Computed values

crystal	symmetry	system	functional	remark	Bader partial charge QB (min. of 2 distinct values) [e]	q_Bader (higher of 2 distinct values) [e]	shortest Zn-S interatomic distance, lower of 2 distinct values [Å]	d_min(Zn–S), higher of 2 distinct values [Å]
ZnS	P63mc	(0001) surface, wurtzite structure, 18.8 Å slab, with a stepped cut in a cell of 7.62 × 7.62 Å at 60°, on one of the slab's two faces, for the outermost Zn atom	r²SCAN	may depend on the slab's thickness	0.89	0.94	2.225	2.273